DFT results

cubic molybdenum (Mo) (Im-3m), vacancy-assisted Sb migration, Mo-site substitutional–vacancy pair, vacancy also on the Mo site; optB86b-vdW on r²SCAN geometries (remark: the same calculation in r2SCAN missed its lab check on differences between solutes); activation energy of diffusion with equilibrium vacancies 3.95 eV; activation energy of diffusion at a fixed vacancy concentration 1.05 eV
interstitial O near the interface of amorphous HfO2 on amorphous In3GaZn2O8, 0.3 Å into the amorphous In3GaZn2O8 from interface 2, bonded to 1 Hf + 1 In + 1 O at charge 0, bonded to 2 Hf + 1 In at charge -2, Fermi level at the VBM of amorphous In3GaZn2O8, against O2 molecules; r2SCAN (remark: one site in one model; not checked against measurements); formation energy (charge 0) 0.69 eV
interstitial oxygen in amorphous gallium zinc oxide (Ga:Zn = 2:1), site stable as a peroxide ion at charge 0, where one O sits 1.96 Å from Ga and 2.02 Å from Zn and the other 1.98 Å from Zn and 1.98 Å from Ga; HSE06 (remark: a learned potential made the glass; not checked against measurements, and a related check on crystals missed; one site in one model; includes a lasting rearrangement of the glass); transition level above valence band (0/-2) 1.47 eV
polar orthorhombic hafnia (Pca2_1), complex formed by Sc incorporated on the Hf sublattice and Si incorporated on the Hf sublattice, charge -2, spin 1/2, about C1 symmetry, nucleus: Si with 3 O at 1.68 to 1.70 Å, part of the defect and with the most spin; DD-PBE0 on HSE06 geometries (remark: the electron may be partly the host's own; the isotropic part lacks core polarization); isotropic ²⁹Si hyperfine coupling a -1679 MHz; axial ²⁹Si hyperfine coupling b (A∥ = a + 2b) -58.8 MHz
amorphous gallium zinc oxide with an atomic Ga:Zn ratio of 1:5, O atom (bonded to 1 Ga and 2 Zn; 2.79 Å from the defect) at an O vacancy holding two H (charge +2; as one H on metal and a hydroxyl; the missing O was bonded to 1 Ga and 3 Zn; nearest metals Ga at 1.7 Å, Zn at 2.1 Å, Zn at 2.1 Å, Zn at 2.3 Å and Zn at 3.4 Å); r2SCAN (remark: not checked against measurements; a learned potential made the glass; without the cell's charged background, about 0.2 eV higher per unit of positive charge; with the core hole its sign may differ); initial-state O 1s binding-energy shift (relative to its element's mean in the defect-free film) -0.06 eV; initial-state O 1s binding-energy shift (relative to the same atom without the defect) 0.14 eV
cubic indium phosphide (F-43m), Pd incorporated on the In sublattice, spin-polarized, total moment 3 μB at charge state 0 and 2 μB at charge state -1; HISS (remark: the spin is unsure; such values missed their lab check); emission width at 0 K (electron capture at charge 0) 0.14 eV; emission width at 0 K (hole capture at charge -1) 0.13 eV
gaseous TiCl3(dmp), name: trichloro(3-dimethylaminopropyl)titanium; ωB97M-V without VV10//ωB97X-D3(BJ); dipole moment 6.32 D
reaction cyclo[CH(SiI2)CHCHCHCH]* → (Cp)* + SiI2* on Si-terminated ZrSi2(021) (axes c < a < b); harmonic transition-state theory on RPBE//rev-vdW-DF2 (remark: the barrier may be far too high, as the top wasn't joined to the reactant; no saddle, as the path falls straight to the products); log10 of the forward rate constant in s⁻¹ (200 °C) 12.7; log10 of the forward rate constant in s⁻¹ (300 °C) 12.9; log10 of the forward rate constant in s⁻¹ (400 °C) 13.1; log10 of the backward rate constant in s⁻¹ (300 °C, per site at unit coverages) 4.6
the aqueous equilibrium [Co(C3H2O4)(H2O)4]⁺ ⇌ [Co(C3H2O4)(OH)(H2O)3] + H⁺, ligand, in any protonation state: malonate; r²SCAN-D4/SMD//B3LYP-D4 with 12 explicit outer waters (remark: the same calculation in ωB97M-V/SMD missed its lab check; the method's mean absolute error on like measurements is 2.6 log units; a structure keeps a stray imaginary mode); pKa at 25 °C 4.4
hexagonal rhenium (Re) (P6_3/mmc), vacancy-assisted Nb migration, Re-site substitutional–vacancy pair, vacancy also on the Re site; optB86b-vdW on r²SCAN geometries (remark: not checked against measurements); migration barrier (within the (001) plane) 1.70 eV; upper bound on the migration barrier (in all three dimensions) 1.87 eV; top of the highest hop in which the guest moves (above the lowest guest-vacancy pair) 0.36 eV; solute-vacancy binding energy (positive if they attract) 0.31 eV
bare (010) surface of NiSi (space group Pnma, b < a and b < c), surface Si atom (bonded to 4 Ni and Si, and to Cl of the adsorbate; level with the adsorbate-free surface's top heavy atom; one of 2 alike) beside intact adsorbed InCl3, coverage = 0.89/nm2; PBEsol ΔSCF on r²SCAN+rVV10 geometries (remark: its lab check passed, but had no case like this; the thin slab distorts; the surface is metastable, as it has a lower form; partly dissociated, with a bond stretched by over 18%; at best metastable, as a reacted form is lower); core-level Si 2p3/2 binding energy (from the Fermi level, calibrated to one measured line) 100.06 eV; core-level Si 2p3/2 binding-energy shift (relative to the substrate's own line) 0.29 eV
regular network Si-O bond near the interface of a-SiO2 with an a-Al2O3 overlayer, 0.4 Å into the amorphous Al2O3 from interface 1, total charge 0, reaction: among the atoms of Si-O + a free H atom, a step that breaks Al-O, Al-O and Al-O and forms Al-O and O-H; r2SCAN (remark: one path at one site in one model; not checked against measurements); reaction energy (final less initial state) 1.22 eV